Simulation summary

1. Ba$_3$SrAl$_2$Nb$_2$O$_{12}$ (space group I4mm): GGA-PBEsol compression modulus 170 GPa
2. cubic aluminium phosphide: GFN1-xTB (tight binding) compression modulus 62 GPa [experimental value: bulk modulus = 95 GPa]